Simulation summary

| formula | case | functional | remark | ⁷¹Ga NMR quadrupolar coupling parameter C_Q [MHz] |
|---|---|---|---|---|
| amorphous Ga2O3 (a-Ga2O3) | Ga atom (bonded to 4 O at 1.80 to 1.95 Å), defect-free, quenched sample 8 | r2SCAN with semicore states | such values missed their lab check; a learned potential made the glass | 26.2 |